First-principles data

Calculations on AgVWO6 (P-31c) with r2SCAN yield an elastic constant (C11) of 230 GPa, an elastic constant (C12) of 144 GPa, an elastic constant (C13) of 43.5 GPa, an elastic constant (C33) of 77.8 GPa, an elastic constant (C44) of 18.1 GPa and an elastic constant (C15) of 4.7 GPa. With r2SCAN, we obtain for Ir2Zn2B (Cmcm) an elastic constant (C44) of 89.1 GPa, an elastic constant (C55) of 75.7 GPa and an elastic constant (C66) of 49.5 GPa. Calculations on Zn2TeSe (Cm) with r2SCAN+rVV10 yield an elastic constant (C11) of 108 GPa, an elastic constant (C12) of 31.0 GPa, an elastic constant (C13) of 38.9 GPa, an elastic constant (C22) of 102 GPa, an elastic constant (C23) of 44.3 GPa and an elastic constant (C33) of 93.8 GPa. With r2SCAN, we obtain for NiIr2InB (P4/mmm) an elastic constant (C11) of 449 GPa, an elastic constant (C12) of 162 GPa, an elastic constant (C13) of 128 GPa, an elastic constant (C33) of 352 GPa, an elastic constant (C44) of 43.4 GPa and an elastic constant (C66) of 96.7 GPa. With r2SCAN+rVV10, we obtain for BaCoSn (P4/nmm) an elastic constant (C11) of 92.8 GPa, an elastic constant (C12) of 12.7 GPa, an elastic constant (C13) of 17.9 GPa, an elastic constant (C33) of 55.2 GPa, an elastic constant (C44) of 11.8 GPa and an elastic constant (C66) of 28.3 GPa. With r2SCAN, we obtain for Fe2Pd8In (C2/m) an elastic constant (C46) of 2.5 GPa. With r2SCAN, we obtain for Bi3InMo2O12 (C2/c) an elastic constant (C44) of 30.1 GPa, an elastic constant (C55) of 33.0 GPa, an elastic constant (C66) of 37.5 GPa, an elastic constant (C15) of -20.1 GPa, an elastic constant (C25) of -0.5 GPa and an elastic constant (C35) of -15.8 GPa. With r2SCAN, we obtain for LuPdAl (P-62m) an elastic constant (C11) of 147 GPa, an elastic constant (C12) of 77.0 GPa, an elastic constant (C13) of 107 GPa, an elastic constant (C33) of 120 GPa and an elastic constant (C44) of 58.0 GPa. With r2SCAN+rVV10, we obtain for K2PdTe2 (Immm) an elastic constant (C11) of 76.1 GPa, an elastic constant (C12) of 21.1 GPa, an elastic constant (C13) of 9.8 GPa, an elastic constant (C22) of 43.3 GPa, an elastic constant (C23) of 13.5 GPa and an elastic constant (C33) of 43.2 GPa. With r2SCAN+rVV10, we obtain for SbAsSe3 (P21/m) an elastic constant (C11) of 45.5 GPa, an elastic constant (C12) of 12.4 GPa, an elastic constant (C13) of 13.1 GPa, an elastic constant (C22) of 45.2 GPa, an elastic constant (C23) of 7.4 GPa and an elastic constant (C33) of 67.0 GPa. With r2SCAN, we obtain for RhRuTe4 (P21/c) an elastic constant (C11) of 227 GPa, an elastic constant (C12) of 50.9 GPa, an elastic constant (C13) of 51.7 GPa, an elastic constant (C22) of 230 GPa, an elastic constant (C23) of 50.6 GPa and an elastic constant (C33) of 227 GPa. With r2SCAN, we obtain for MnGa (C2/m) an elastic constant (C46) of -4.8 GPa. With r2SCAN, we obtain for La2Cu4GaSi3 (P-4m2) an elastic constant (C11) of 193 GPa, an elastic constant (C12) of 45.7 GPa, an elastic constant (C13) of 83.7 GPa, an elastic constant (C33) of 159 GPa, an elastic constant (C44) of 83.6 GPa and an elastic constant (C66) of 56.7 GPa. With r2SCAN+U, we obtain for InCr2F6 (C2) an elastic constant (C11) of 63.8 GPa, an elastic constant (C12) of 36.7 GPa, an elastic constant (C13) of 22.4 GPa, an elastic constant (C22) of 66.2 GPa, an elastic constant (C23) of 21.2 GPa and an elastic constant (C33) of 32.9 GPa. Calculations on SrPd4B (Pnma) with r2SCAN yield an elastic constant (C11) of 174 GPa, an elastic constant (C12) of 77.2 GPa, an elastic constant (C13) of 96.4 GPa, an elastic constant (C22) of 192 GPa, an elastic constant (C23) of 74.4 GPa and an elastic constant (C33) of 179 GPa. Calculations on RhAs (Pnma) with r2SCAN yield an elastic constant (C11) of 266 GPa, an elastic constant (C12) of 141 GPa, an elastic constant (C13) of 128 GPa, an elastic constant (C22) of 247 GPa, an elastic constant (C23) of 132 GPa and an elastic constant (C33) of 236 GPa. With r2SCAN, we obtain for MgCd4O5 (I-4) an elastic constant (C16) of 13.5 GPa. Calculations on fergusonite LuTaO4 (C2/c) with r2SCAN yield an elastic constant (C46) of -7.3 GPa. With r2SCAN, we obtain for Ag2PdRuF8 (P-1) an elastic constant (C45) of -8.1 GPa, an elastic constant (C46) of -0.4 GPa and an elastic constant (C56) of -4.5 GPa. Calculations on Bi3S4 (C2/m) with r2SCAN+rVV10 yield an elastic constant (C11) of 54.6 GPa, an elastic constant (C12) of 39.5 GPa, an elastic constant (C13) of 37.5 GPa, an elastic constant (C22) of 64.1 GPa, an elastic constant (C23) of 41.3 GPa and an elastic constant (C33) of 60.7 GPa. Calculations on CuPt2S4 (P2/m) with r2SCAN yield an elastic constant (C46) of -0.8 GPa. Calculations on Ca2Ag5Zn2 (P4/mmm) with r2SCAN yield an elastic constant (C11) of 74.1 GPa, an elastic constant (C12) of 54.9 GPa, an elastic constant (C13) of 59.9 GPa, an elastic constant (C33) of 85.3 GPa, an elastic constant (C44) of 24.1 GPa and an elastic constant (C66) of 21.2 GPa. With r2SCAN, we obtain for Mg2NbB6 (P6/mmm) an elastic constant (C11) of 531 GPa, an elastic constant (C12) of 75.4 GPa, an elastic constant (C13) of 51.2 GPa, an elastic constant (C33) of 401 GPa and an elastic constant (C44) of 155 GPa. Calculations on I2O5 (P21/c) with r2SCAN yield an elastic constant (C44) of 16.8 GPa, an elastic constant (C55) of 16.8 GPa, an elastic constant (C66) of 25.6 GPa, an elastic constant (C15) of 1.4 GPa, an elastic constant (C25) of 2.3 GPa and an elastic constant (C35) of -2.5 GPa.